Computed values

| compound | symmetry | method | remark | ΔHf [eV atom⁻¹] | expt. |
|---|---|---|---|---|---|
| LaSH | P6₃/mmc | DFT-r2SCAN | - | -1.9 | - |
| BaInAlGe₂ | P3m1 | PET-OMAD-S (machine-learned potential) | - | -0.3 | - |
| dipalladium silicide | P4/nmm | rSCAN | - | -0.6 | Pd2Si (P-62m): formation enthalpy -240 kJ/mol (298 K) |
| Sn₃TiS₇Te | P3m1 | BEEF-vdW | doubtful: it relaxed to a cell whose proportions differ from the given one's by over 8% | -0.6 | - |
| BeCu₂GeSe₂S₂ | C2 | PBEsol+D3(BJ) | doubtful: it includes the strain energy of another functional's geometry | -0.4 | - |
| ordered Ge₀.₅Sn₂.₅C | R3m | DFT-r2SCAN | - | 0.6 | - |
| ordered ZnSe₀.₇₅Te₀.₂₅ | R3m | BEEF-vdW | - | -0.6 | - |
| SrAg2Se2 | P-3m1 | DFT (LDA) | doubtful: it includes the strain energy of another functional's geometry | -0.8 | - |
| Ti₃V₃C₄Si₂ | P3m1 | vdW-DF-cx | doubtful: it includes the strain energy of another functional's geometry | -0.8 | - |
| ordered InP₀.₂₅As₀.₅Sb₀.₂₅ | R3m | DFT-HSE06 | - | -0.3 | - |
| Bi₈PdRh₃ | C2/m | PET-MAD-S 1.6 (machine-learned potential) | - | -0.1 | - |
| MgCdInBi | Pmmm | MACE-MPA-0 (machine-learned potential) | doubtful: it relaxed to a cell whose proportions differ from the given one's by over 8% | 0.0 | - |